Calculations on tetragonal LuSc$_3$Ni$_2$Ga$_2$ intermetallic in I4mm with DFT-r2SCAN yield a calculated VBM–CBM gap of 0.00 eV.
With AM05, we obtain for the neutral $\mathrm{P_{B}}$ defect in tetragonal LaCo$_2$BP in I4mm (25-atom supercell, elemental reference states) (remark: doubtful: it includes the strain energy of another functional's geometry) an E$_f$ of -1.41 eV.
Calculations on the $\mathrm{Sb_{S}}$ defect in tetragonal CdHg$_2$ZnS$_4$ (cadmium mercury zinc sulfide) in I$\bar{4}$2m (1 of 16 replaced) with DFT-r2SCAN yield a calculated HOMO-LUMO energy gap ΔE$_{HL}$ of 0.000 eV and a calculated maximum gap around the Fermi energy of 0.209 eV.
Calculations on Na3CrO4 in I-42m with DFT-r2SCAN yield a volume of 14.5 Å³ per atom.